Calculated properties

formula; symmetry; system; theory; ΔE relative to P4mm [meV per atom]
cubic PbTiO3; Pm-3m; started as Pm-3m; SCAN; 28.48